DFT results

## Ga6P5Sb in Cm, (010) surface, 5.9 Å film
LDA results
remark: doubtful: it includes the strain energy of another functional's geometry
surface formation energy: 1.0 J/m²